Crystal, Case, Theory, Remark, Estimated outward kinetic energy of the ejected Br atom after a recoil of 3.839 eV [eV], Estimated outward kinetic energy of the ejected Br atom after a recoil of 4.947 eV [eV]
"germanium (100) (clean p(2×2) asymmetric-dimer starting surface, HBr uptake 0.8 nm⁻²)", "recoil ejection of Br from the surface, outermost Br atom with 1 Br-Ge bond to the surface, recoil along the outward surface normal, 1.28 nm² cell, 0 K", r2SCAN molecular dynamics, not checked against measurements, 0.10, 1.37